Calculated properties

tetragonal Cs2Cu5NiSe6 [P-4m2], wavelength: 555, thickness: 200 by r2SCAN, from the optical spectrum => free-carrier plasma energy 1.65 eV
orthorhombic CuPd3O4 [Pmna] by hybrid DFT (HSE06) => cell volume per atom 12 Å^3/atom